Crystal, Space group, Case, Functional, Remark, Result
copper metasilicate (CuSiO3), Pmma, "Mg atom occupying a Si lattice site, x_Mg = 12.5%", optB86b-vdW, not the ground state, total spin magnetic moment of the cell 6 Bohr magnetons; largest local spin magnetic moment μ_spin 0.602 Bohr magnetons
Au2In6Sn, P-3m1, -, HSE12s, doubtful, D(E) averaged from about 0.4 eV below to about 0.4 eV above EF 0.279 states/eV per atom
NbRuNiAl, F-43m, "(110) facet, 6.4 Å thick film", HSE, -, computed band-gap energy 0.00 eV
zinc titanium nitride (ZnTiN2), I-42d, "neutral F at an interstitial site, calculated in a cell of 40 atoms", HSE, -, computed maximum bandgap in the neighbourhood of the Fermi energy 2.487 eV; computed E_LUMO − E_HOMO 0.000 eV; largest local spin magnetic moment μ_spin 0.142 Bohr magnetons
In6AlSb7, R3, "neutral Al-on-In antisite defect (site 2 of 2), calculated in a cell of 42 atoms", r²SCAN, -, mean outward relaxation of the nearest neighbours around the defect -0.129 Å; maximum atomic displacement in the host lattice 0.135 Å
Ba4PtPdBr2, P2/m, "neutral Ba vacancy (next to 3 Br, 1 Pd and 2 Pt), 32-atom cell, from the pure elements", LDA, doubtful: it includes the strain energy of another functional's geometry, E_f 3.09 eV
Co4InSe8, I-4m2, "Te atom occupying a Se lattice site (3-fold site), 1 out of 16", r2SCAN+rVV10, -, substitution energy 0.21 eV
Ti3In, Pm-3n, "neutral In-on-Ti antisite defect, calculated in a cell of 32 atoms", r²SCAN, -, D(E) averaged from about 0.4 eV below to about 0.4 eV above EF 1.261 states/eV per atom
AgVF6, P42/mcm, "neutral vacancy on the F sublattice (site 2 of 2), 32-atom simulation cell, with respect to the elemental phases", GGA-PBEsol, doubtful, E_f 2.76 eV
YZr2Zn9, R-3m, -, GGA-PBEsol, without LO-TO splitting, ω_max(Γ) 265 cm-1
InAu5Sb2, P21/m, -, HSE, -, computed band-gap energy 0.00 eV
Ti4C2AsP, P-6m2, "(11-20) facet, 7.8 Å thick film", GGA-PBEsol, -, electron work function 4.05 eV
CuGe4, P3121, -, HSE, doubtful: it includes the strain energy of another functional's geometry, E_f 0.30 eV/atom
Sr2SH2, P-3m1, -, WC, -, GH 29.65 GPa; aggregate Young's modulus Y (VRH) 73.23 GPa; elastic modulus C11 81.71 GPa; elastic modulus C12 24.06 GPa; elastic modulus C13 29.70 GPa; elastic modulus C33 84.31 GPa
Sr3Ir2Ga4, C2/m, "(010) facet, 4.5 Å thick film", vdW-DF, -, D(E) averaged from about 0.2 eV below to about 0.2 eV above EF 0.507 states/eV per atom
Fr2TaSCl5, I4mm, "neutral Fr vacancy, 36-atom cell", GGA-PBEsol, -, total spin magnetic moment of the cell 0.990 Bohr magnetons; largest local spin magnetic moment μ_spin 0.107 Bohr magnetons